| Compound | Space group | System | Method | Result |
|---|---|---|---|---|
| tetragonal Zr₂Sn | #129 | - | HSE06 | density of states within about 0.4 eV of the Fermi level 0.643 states/eV per atom |
| trigonal W₂AgCuAl₈ | #149 | - | PBEsol | density of states within about 0.4 eV of the Fermi level 0.495 states/eV per atom |
| rhombohedral ordered Mg₀.₅Zn₀.₅In₂O₄ | #160 | neutral oxygen vacancy (next to 3 In and 1 Zn), 28-atom supercell | r²SCANh | calculated widest gap near the Fermi level 1.019 eV; calculated gap between filled and empty levels 1.019 eV |
| MgS2 | R-3m | (11-20) surface, 9.8 Å film | PBEsol | ionization energy 5.0 eV |